DFT results

Q: What does HSE06+D3(BJ) give for Sc1 Te3 Tl1 (space group No. 36) (in the unit cell of ScInTe<sub>3</sub>)?
A: The computed smallest direct gap is 0.548 eV.